Computed values

distorted cubic TaN(100) without adsorbates, Cl atom (bonded to Al) of intact adsorbed AlCl3, coverage 0.65 per nm² | RPBE ΔSCF on r2SCAN+rVV10 geometries (remark: not checked against measurements; the thin slab distorts; the surface is metastable, as it has a lower form; the slab is probably too thin, so it may be 0.4 eV off) | ΔEB(Cl 2p3/2) relative to Al-bonded Cl in AlCl₃ gas with the surface's pre-adsorption work function added -2.86 eV
bare TiN(100), reaction Ru(PhEt)(Et-chd) → Ru(PhEt)* + Et-chd* (Ru(PhEt)(Et-chd) = (1-ethyl-1,4-cyclohexadiene)(ethylbenzene)ruthenium) at a full inhibitor layer of acetic acid (bound by AcOH → C2H3O2* + ½ H2; 5.6 per nm²), less one molecule per cell,, 1.78 nm² cell, gas at 10 Pa | transition-state theory on rev-vdW-DF2//r2SCAN+rVV10 (remark: not checked against measurements; a by-product's leaving isn't counted; a spectator ligand has slipped on or left its metal; from a constrained structure, not a true saddle; with estimated vibrations) | base-10 logarithm of the per-site net rate in s⁻¹ at 150 °C, assuming no competing reactions -32.6 | base-10 logarithm of the per-site net rate in s⁻¹ at 250 °C, assuming no competing reactions -26.6 | base-10 logarithm of the per-site net rate in s⁻¹ at 350 °C, assuming no competing reactions -22.5
4H-SiC(0001):H (one Si–H bond per topmost Si), reaction Si-H* + MoO2Cl2 → Si-(MoO2Cl2·H)*, 0.98 nm² cell | r2SCAN+rVV10 (remark: on the hexagonally stacked one of this polytype's two terraces) | H–Mo separation at the saddle point for the bond that forms 1.89 Å | O–Si separation at the saddle point for the bond that forms 2.13 Å | Si–H separation at the saddle point for the bond that breaks 1.70 Å | lower bound on the imaginary frequency along the reaction coordinate at the transition state 192 1/cm | zero-point energy difference between the transition state and the separated reactants -0.01 eV
neutral K atom interacting with a neutral Xe atom in vacuum, lowest electronic state found, head-on collision, by centre-of-mass energy | scalar-relativistic ωB97M-V (remark: not checked against measurements) | minimum internuclear distance at a collision energy of 1 eV 2.710 Å | minimum internuclear distance at a collision energy of 3 eV 2.358 Å | minimum internuclear distance at a collision energy of 10 eV 1.962 Å | minimum internuclear distance at a collision energy of 30 eV 1.586 Å | minimum internuclear distance at a collision energy of 100 eV 1.195 Å | minimum internuclear distance at a collision energy of 300 eV 0.880 Å
interstitial hydrogen in amorphous indium gallium zinc oxide (In:Ga:Zn = 4:2:3) | r2SCAN (remark: a learned potential made the glass; not checked against measurements; in r2SCAN it would probably ionise first at some sites) | site-to-site standard deviation of the lowest H hopping barrier, metal-to-metal hops, q = -1 0.41 eV
monoclinic HfO2 [P21/c], Bi on Hf's site, in the growth that favours it most, with chemical potentials relative to the elements of -1.56 eV for Bi and -9.21 eV for Hf | r2SCAN with HSE06 band edges (remark: not checked against measurements) | charge-state +1 formation energy (EF at the VB maximum) -0.28 eV | charge-state 0 formation energy (EF at the VB maximum) 1.63 eV | charge-state -1 formation energy (EF at the VB maximum) 3.54 eV | defect formation enthalpy with the Fermi energy at midgap 0.70 eV
gaseous Ta(SH)5, name: pentakis(sulfanyl)tantalum | binary-encounter-Bethe (BEB) theory on Hartree-Fock orbitals with an ωB97M-V threshold (remark: not checked against measurements; Hartree-Fock's electronic state may differ from DFT's) | total electron ionization cross section at 70 eV 23.0 Å² | total electron ionization cross section at 100 eV 21.7 Å² | total electron ionization cross section at 200 eV 16.4 Å² | total electron ionization cross section at 500 eV 9.25 Å² | total electron ionization cross section at 1000 eV 5.52 Å²
pristine p(2×2)-reconstructed Si(100) with buckled dimers, Cl atom (bonded to Si of the surface; one of 2 alike) of reacted GeCl4 (split into Cl2Ge (on Si) and 2 × Cl (on Si)), coverage 0.85 per nm² | PBEsol ΔSCF on r2SCAN+rVV10 geometries (remark: its lab check passed, but had no case like this; other products may be lower) | EB(Cl 2p3/2) (adsorbate-free surface E_vac = 0, calibrated to one experimental line) 204.12 eV
melt-quenched amorphous InGaZnO₄ (quench rate 3 K/ps), O atom (neighbours In at 2.05 Å (which has 5 O), In at 2.06 Å (4 O), In at 2.17 Å (5 O); 3.0 Å from the defect) at an O vacancy (charge +2; the missing O was bonded to 2 In, 1 Ga and 1 Zn; nearest metals In at 2.4 Å, In at 2.5 Å, Zn at 2.5 Å, Ga at 2.9 Å and Ga at 3.4 Å) | LAK with a full core hole on r2SCAN geometries (remark: such values missed their lab check; a learned potential made the glass) | O K-edge XAS onset shift vs. the same atom in the defect-free structure -0.70 eV | O K-edge absorption centroid shift relative to the same atom without the defect -0.01 eV
organosilicate glass (SiCOH) with two methyl groups to three Si (modelled as Si27C18O45H54), reaction Si-O + HBr → Si-Br + H-O of one molecule with one Si-O bond, at one 1.63 Å bond picked for a low transition state, with the attacked Si bonded to 3 O and 1 C, and the leaving O to 2 Si at an angle of 140° to the bond, in the product | r2SCAN+rVV10 (remark: the glass is a bond-switching model) | Si–O distance for the scissile bond (attacked to departing atom) 4.08 Å | distance from the molecule-derived Br to the attacked Si site 2.22 Å | interatomic distance between the reacting molecule's Br and the migrating H 2.98 Å | distance between the leaving-group oxygen and the transferring hydrogen 0.97 Å
Cl on the O site of o-Hf₀.₅Zr₀.₅O₂ sandwiched between TiN(111) electrodes having 5.6 more O per nm², 1.6 Å from the electrode's outer plane at interface 2, at a site bonded to 3 Ti + 1 Zr, 6.3×10¹³ per cm² | r2SCAN (remark: one site in one model) | number of electrons transferred from the defect to the electrode (Bader) 0.49 | Cl–Ti bond length, the shortest bond of the Cl atom 2.43 Å | qB(Cl), the net Bader charge -0.82 e
amorphous multicomponent oxide with In, Ga and Zn cations in a mole ratio of 1:1:2, O atom (bonded to 1 In, 1 Ga and 2 Zn at 1.95 to 2.27 Å), defect-free, quenched sample 1 | r2SCAN (remark: such values missed their lab check; a learned potential made the glass) | ¹⁷O NMR quadrupolar coupling parameter C_Q 2.45 MHz | quadrupole asymmetry parameter η 0.84
gas-phase reaction ReI → Re + I | ωB97M(2)//PBE0-D3(BJ) (remark: a ground state's spin is unsure) | bond strength as the dissociation enthalpy at T = 298 K 202.8 kJ mol⁻¹
α-cristobalite SiO₂(101) slab bearing 4.9 single silanols (≡Si-OH) per square nanometer of surface, band of the antisymmetric C-H stretch of CH3 bonded to N (the lower in wavenumber of 2 such; 2 modes per cell) at the reacting site after the step O-H* + SiMe2(NMe2)2 → O-SiMe(NMe2)2* + CH4, 1.6 nm² cell | rev-vdW-DF2 (remark: such values missed their lab check in r2SCAN+rVV10; the product may have lower forms) | harmonic freq. (intensity-weighted avg.) 2909 1/cm
ZrO₂ (Pca2₁) doped with Ti at 3.12% of the cation sublattice, stress-free, one quasi-random Zr31TiO64 cell | r2SCAN+rVV10 | V/N_cation 33.75 Å³ | mean displacement of the anions along the polar axis from the cubic fluorite positions 0.284 Å
gas-phase ion-pair formation e⁻ + GeMe3(OPh) → GeMe3⁺ + OPh⁻ + e⁻ | B2GP-PLYP-D3(BJ)//ωB97X-D3(BJ) (remark: not checked against measurements) | 0 K thermochemical threshold energy 7.47 eV
amorphous Si₂₈B₂₄N₅₄C₈H₁₀ cell representing SiBCN with 8 at.% H, one HF molecule, at one cell's lowest site, centred 2.58 Å from the nearest atom of the undisturbed glass, closest contact H to N 1.60 Å, at rest | r2SCAN+rVV10 (remark: the glass is a bond-switching model; for the intact gas, which may also react with the glass) | highest harmonic normal-mode frequency of the gas species with the glass network fixed 2710 1/cm | 2nd highest harmonic eigenfrequency of the guest with the glass immobilised 1010 1/cm | guest harm. vib. freq. (3rd highest, glass fixed) 970 1/cm | guest harm. vib. freq. (4th highest, glass fixed) 230 1/cm | guest harm. vib. freq. (5th highest, glass fixed) 100 1/cm | guest harm. vib. freq. (6th highest, glass fixed) 70 1/cm
reaction Rh(C2H4)2(acac)(g) + 23/2 O3(g) → Rh(s) + 2 C2H4(g) + 5 CO2(g) + 23/2 O2(g) + 7/2 H2O(g), acac: acetylacetonate | r2SCAN+rVV10//rev-vdW-DF2 (remark: this method missed its lab check, putting depositions too far uphill) | electronic energy change of the reaction, ΔE -43.61 eV | Gibbs reaction energy at 200 °C, all gases at 1 bar each -50.17 eV | Gibbs reaction energy at 300 °C, all gases at 1 bar each -51.55 eV | Gibbs reaction energy at 400 °C, all gases at 1 bar each -52.89 eV
H₃O⁺-assisted cleavage of the Si–O bond by H₃PO₄ in water for the Si(OSiH₃)₂F-OSiH₃ cluster model of SiO₂, 3 further explicit waters, etchant at 1 mol/L, its parts already together, associative path | r2SCAN-D4/SMD//B3LYP-D4 (remark: this method missed its lab check; the change with temperature is unreliable) | log10 of the Eyring rate constant per bond (s⁻¹) at 80 °C and 1 M preassociated etchant 2.2 | log10 of the Eyring rate constant per bond (s⁻¹) at 160 °C and 1 M preassociated etchant 2.2
P substituting for Si at the coincidence interface of Si-terminated CoSi2(111) with two sheets of graphene, one solute atom per 1.10 nm², matched at 3:7 surface cells, rotated by 10.9°, graphene strained by 0.1% and 0.1% | RPBE+D4 (remark: the same calculation in r2SCAN missed its lab check; an idealized interface, with no sites tried inside the graphene) | Rice-Wang strengthening energy per solute atom (positive = strengthening, negative = embrittling), solute remaining on the CoSi₂ surface 0.02 eV
SnO2 (P42/mnm) with H on 3.12% of the O sites (1.7×10²¹ cm⁻³), periodic array of neutral dopants, at the undoped r2SCAN lattice | r2SCAN (remark: not checked against measurements) | Δ(EF − E_CBM) on switching on spin-orbit coupling for the pristine host in the rigid-band approximation (RBA) at the same n-type carrier density -0.001 eV
gas-phase dissociative electron attachment e⁻ + PGMEA → CH3OCH2CH(CH3)OCO + CH3⁻, parent molecule: 1-methoxy-2-propyl acetate | PBE0-D3(BJ)//ωB97X-D3(BJ) (remark: not checked against measurements) | 0 K thermochemical threshold energy 4.00 eV
reaction TiCl4(g) + 2 SiHCl3(g) + 4 H2(g) → TiSi2(s) + 10 HCl(g) | r2SCAN+rVV10//rev-vdW-DF2 (remark: this method missed its lab check, putting depositions too far uphill) | electronic energy change of the reaction, ΔE 8.08 eV | Gibbs reaction energy at 200 °C, all gases at 1 bar each 6.07 eV | Gibbs reaction energy at 300 °C, all gases at 1 bar each 5.65 eV | Gibbs reaction energy at 400 °C, all gases at 1 bar each 5.24 eV
gaseous AsH2(NMe2), name: (dimethylamino)arsine | B2GP-PLYP-D3(BJ)//ωB97X-D3(BJ) (remark: not checked against measurements; the ion is at best metastable) | adiabatic electron affinity (AEA) -0.75 eV | vertical detachment energy of the anion 0.33 eV
RuAl [Pm-3m], randomly placed interstitial H atoms, 11.8 per 100 lattice sites | PBEsol | typical H–H NN distance 3.15 Å | typical shortest H–Al distance for each H atom 1.85 Å | typical shortest H–Ru distance for each H atom 1.68 Å | typical Al–Al NN distance 2.92 Å | typical shortest Al–Ru distance for each Al atom 2.56 Å | typical Ru–Ru NN distance 2.95 Å
a 6-atom Bi cluster on bare α-Al2O3(0001), lowest heaped or upright form | r2SCAN+rVV10 | shortest intracluster Bi–Bi distance 3.01 Å | shortest distance to a surface O atom 2.81 Å | Σq_Bader over the cluster atoms 0.18 e | cluster net spin magnetic moment from Hirshfeld analysis 0.0 μ_B | adhesion energy from a single-point free-cluster reference at the supported geometry (positive if bound) 2.02 eV
dissociative (e,2e) ionization of gas-phase Mo(CO)₄(OH₂) to CO⁺ and neutral Mo(CO)₃(OH₂) | B2GP-PLYP-D3(BJ)//ωB97X-D3(BJ) (remark: not checked against measurements) | 0 K thermochemical threshold energy 15.63 eV
neutral Cr atom interacting with a neutral Hf atom in vacuum, lowest electronic state found, head-on collision, by centre-of-mass energy | scalar-relativistic MP2 (remark: not checked against measurements; lacks spin-orbit coupling, which matters here; less sure, as one determinant describes the pair poorly; far from CCSD(T), as second order isn't enough) | minimum internuclear distance at a collision energy of 1 eV 1.520 Å | minimum internuclear distance at a collision energy of 3 eV 1.483 Å
(0001)-oriented LaF₃ surface, reaction La(HCOO)2* + F* → La vacancy + LaF(HCOO)2(g) at a top La atom (originally bonded to 9 F), 1.33 nm² cell | RPBE//r2SCAN+rVV10 (remark: not checked against measurements) | etch product desorption energy 2.55 eV
interstitial oxygen in amorphous indium gallium zinc oxide (In:Ga:Zn = 2:1:1), charge -2, as an oxide ion, with O bonded to Zn at 2.11 Å, In at 2.12 Å, In at 2.14 Å, In at 2.21 Å | r2SCAN (remark: a learned potential made the glass) | harmonic frequency of the defect's highest localized mode with the host clamped 546 1/cm | Bader effective charge of that O -1.29 e
a-In-Zn-O (cation ratio In:Zn = 5:1), O atom (bonded to 2 In and 2 Zn; 3.21 Å from the defect) at interstitial H (charge -1; as a hydroxyl; nearest metals Zn at 2.5 Å, In at 2.6 Å, In at 2.8 Å, In at 2.9 Å and In at 2.9 Å) | r2SCAN (remark: such values missed their lab check; a learned potential made the glass; it may ionize in a larger cell; metals trap two of the electrons, and in HSE06 such forms are almost never as stable as charge +1; includes a lasting rearrangement of the glass) | ¹⁷O NMR quadrupolar coupling parameter C_Q 2.24 MHz | quadrupole asymmetry parameter η 0.64
H₂PO₄⁻-mediated Si–N bond breaking in the Si(OH)₃-N(SiH₃)₂ cluster model of silicon nitride in water, 3 further explicit waters, etchant at 1 mol/L, associative path | LC-ωPBE-D3(BJ)/SMD//B3LYP-D4 (remark: this method missed its lab check; ωB97M-V's Si-N barriers are far below those from measured etch rates) | Gibbs energy of activation at 25 °C taken as the largest increase from the reactants or any preceding minimum 60.0 kJ mol⁻¹ | log10 of the Eyring rate constant per bond (s⁻¹) at 25 °C and 1 M etchant 2.3